Computed values

molybdenum (110) with 0.5 monolayer of adsorbed oxygen in threefold hollow sites, forming a (2×1) superstructure, one impact of a neutral 50 eV Ar atom, perpendicular incidence, aimed 0.1 Å off the highest Mo atom, path 1.77 Å from O (1.1 Å above the top) and 1.78 Å from O (1.1 Å above the top), substrate at 0 K, depths from the host's highest atom, positive downward, negative above
functional: r²SCAN molecular dynamics
remark: one trajectory, not a mean
PE gain (t = 0.8 fs): -0.03 eV
PE gain (t = 5 fs): 0.03 eV
PE gain (t = 9.2 fs): 0.66 eV
PE gain (t = 13.5 fs): 3.43 eV
PE gain (t = 18 fs): 16.60 eV
PE gain (t = 21.3 fs): 34.90 eV

initially bare wurtzite ZnO(10-10), then modified (O replaced by 2 F: 4.5 per nm²), recoil ejection of ZnF from the surface, kick along the outward normal to the group ZnF as a whole with ligands that it shared with its neighbours, which has 1 Zn-O, 4 Zn-F and 1 F-Zn bonds to the surface and whose Zn lies 0.88 Å below the highest atom, 1.34 nm² cell at 0 K, one trajectory after a recoil of 7.219 eV
functional: r²SCAN molecular dynamics
remark: may be off, as the trajectory didn't conserve energy well
PE gain (t = 14.16 fs): 0.73 eV
PE gain (t = 27.95 fs): 1.31 eV
PE gain (t = 42.36 fs): 2.08 eV
PE gain (t = 58.47 fs): 2.92 eV
PE gain (t = 79.42 fs): 3.78 eV
PE gain (t = 100.42 fs): 4.00 eV

rearranged form of amorphous Si3N4 with NH2 and NH, one impact of a neutral 25 eV H atom, incident along the normal, aimed at a point 0.1 Å from the highest Si atom, on a line that passes 0.60 Å from H 0.7 Å above the top and 0.66 Å from N at the top, slab at 0 K, depths below the host's highest atom, negative above it
functional: r²SCAN molecular dynamics
remark: one trajectory, not a mean; a learned potential made the glass
PE gain (t = 22.2 fs): 2.98 eV
PE gain (t = 63.2 fs): 3.21 eV
PE gain (t = 103.6 fs): 2.22 eV

clean Si0.5Ge0.5(100)-p(2×2) surface with buckled dimers, one impact of a neutral 50 eV Ar atom, polar angle 75° from the surface normal, flight line 1.37 Å from Ge 1.4 Å down from the top and 1.78 Å from Si 0.9 Å down from the top, slab temperature 0 K, depth = distance below the highest host atom, negative if above
functional: r²SCAN molecular dynamics
remark: one trajectory, not a mean
PE gain (t = 201.9 fs): 1.90 eV
PE gain (t = 242.6 fs): 1.58 eV

initially bare amorphous HfO2, with O replaced by 2 F at 2.5 per nm², recoil ejection of HfF from the surface, centre-of-mass kick of 17.18 eV on HfF along the outward normal, anchored by 2 Hf-O and 2 Hf-F bonds, Hf lying 1.83 Å under the highest atom, 1.19 nm² cell, 0 K, one trajectory
functional: r²SCAN molecular dynamics
remark: a learned potential made the glass
PE gain (t = 14.13 fs): 1.88 eV
PE gain (t = 28.4 fs): 4.88 eV
PE gain (t = 44.56 fs): 7.12 eV
PE gain (t = 66.74 fs): 7.84 eV
PE gain (t = 92.2 fs): 9.59 eV
PE gain (t = 120.94 fs): 10.25 eV

clean (001) surface of monoclinic WO3, recoil ejection of WO from the surface, recoil: 13.67 eV to whole WO, direction: outward normal, W-O bonds to surface: 5, depth of group's W below highest atom: 1.65 Å, cell: 1.08 nm², temperature: 0 K, one trajectory
functional: r²SCAN molecular dynamics
remark: may be off, as the trajectory didn't conserve energy well
PE gain (t = 179.51 fs): 8.96 eV
PE gain (t = 218.5 fs): 9.22 eV
PE gain (t = 260.5 fs): 9.98 eV
PE gain (t = 311.5 fs): 10.56 eV
PE gain (t = 356.5 fs): 10.53 eV

a-Al2O3 with F (reconstructed), one impact of a neutral 15 eV Ar atom, at normal incidence, aiming point 0.1 Å from the highest-lying atom (F), impact line 0.07 Å from F 1.3 Å higher than the top and 0.98 Å from Al at the top, slab temperature 0 K, depths taken below the host's highest atom, negative above it
functional: r²SCAN molecular dynamics
remark: the total energy wasn't well conserved; one trajectory, not a mean; a learned potential made the glass
PE gain (t = 1.3 fs): -0.02 eV
PE gain (t = 8.9 fs): 0.13 eV
PE gain (t = 16.7 fs): 1.87 eV
PE gain (t = 24 fs): 6.17 eV
PE gain (t = 28 fs): 6.03 eV
PE gain (t = 63.1 fs): 5.44 eV

non-crystalline SiO2 having 1.4 free OH groups per nm² of surface, one impact of a neutral 50 eV Ar atom, incident at 55° from the normal, on a line that passes 1.36 Å from O 3.6 Å below the top and 1.60 Å from O 4.2 Å below the top, slab at 0 K, depths below the host's highest atom, negative above it
functional: r²SCAN molecular dynamics
remark: the total energy wasn't well conserved; one trajectory, not a mean; a learned potential made the glass
PE gain (t = 0.8 fs): -0.02 eV
PE gain (t = 5 fs): 0.04 eV
PE gain (t = 9.2 fs): 0.21 eV
PE gain (t = 13.4 fs): 0.41 eV
PE gain (t = 17.6 fs): 0.42 eV
PE gain (t = 21.8 fs): 0.34 eV

initially clean Al(110) with 13.3 Cl atoms added per nm², recoil ejection of AlCl from the surface, kick along the outward normal to the group fragment of 1 Al and 1 Cl as a whole with ligands that it shared with its neighbours, which has 6 Al-Al and 1 Cl-Al bonds to the surface and whose Al lies 5.69 Å below the highest atom, 0.90 nm² cell at 0 K, one trajectory after a recoil of 6.039 eV
functional: r²SCAN molecular dynamics
remark: may be off, as the trajectory didn't conserve energy well
PE gain (t = 13.57 fs): 0.77 eV
PE gain (t = 27.28 fs): 2.09 eV
PE gain (t = 44.15 fs): 3.12 eV
PE gain (t = 63.77 fs): 3.34 eV
PE gain (t = 97.7 fs): 3.77 eV
PE gain (t = 140.55 fs): 3.91 eV

bare Ir(100), recoil ejection of Ir from the surface, kick along the outward normal to the Ir atom, which has 8 Ir-Ir bonds to the surface and is outermost, 1.18 nm² cell at 0 K, one trajectory after a recoil of 9.032 eV
functional: r²SCAN molecular dynamics
PE gain (t = 17.32 fs): 1.12 eV
PE gain (t = 37.23 fs): 2.32 eV
PE gain (t = 59.12 fs): 3.61 eV
PE gain (t = 79.94 fs): 4.90 eV
PE gain (t = 109.92 fs): 6.40 eV
PE gain (t = 145.58 fs): 7.41 eV

clean Si(100) surface with the p(2×2) buckled-dimer reconstruction, one impact of a neutral 25 eV Kr atom, incidence along the surface normal, impact parameter 1.79 Å with respect to first-layer Si and 0.84 Å with respect to Si at 1.4 Å depth, surface temperature 0 K, depth counted downward from the top host atom
functional: r²SCAN molecular dynamics
remark: one trajectory, not a mean
PE gain (t = 50.7 fs): 7.63 eV
PE gain (t = 57.9 fs): 8.39 eV
PE gain (t = 125.9 fs): 15.72 eV
PE gain (t = 251.9 fs): 14.78 eV
PE gain (t = 347.9 fs): 11.75 eV
PE gain (t = 419.9 fs): 9.48 eV

adsorbate-free GaSb(110), recoil ejection of Ga from the surface, outward normal impulse on the gallium atom, bound to the surface via 3 antimony neighbors and recessed 0.77 Å from the highest atom, recoil energy 5.505 eV, one trajectory in a 1.58 nm² cell at 0 K
functional: r²SCAN molecular dynamics
PE gain (t = 121.84 fs): 3.50 eV
PE gain (t = 143.61 fs): 3.90 eV
PE gain (t = 173.87 fs): 4.29 eV
PE gain (t = 208.25 fs): 4.50 eV